Calculated properties

- Pb3As4O9 (space group R3m), (10-11) surface: r2SCAN (remark: may be polar) surface energy 0.38 J/m²
- (001)-oriented AgGdO₆Ti₂ surface (space group Pmc2₁, No. 26): r2SCAN (remark: may be polar) surface energy 1.36 J/m²
- (100)-oriented ordered CdSb₀.₅As₀.₅ surface (space group P2₁2₁2₁, No. 19): r2SCAN+rVV10 surface energy 0.55 J/m²
- ZrTiO4 (space group P2/c), (010) surface: r2SCAN+rVV10 surface energy 0.99 J/m²
- (201)-oriented AuBa₂P surface (space group Cmcm, No. 63): r2SCAN+rVV10 surface energy 0.64 J/m²
- (101̄0)-oriented Al₃In₃S₁₂Sc₂ surface (space group P312, No. 149): r2SCAN surface energy 0.29 J/m²
- (331)-oriented half-Heusler NiSbTi surface: r2SCAN+rVV10 surface energy 1.46 J/m²
- chalcopyrite CuBSe2 (space group I-42d), (102) surface: r2SCAN surface energy 0.38 J/m²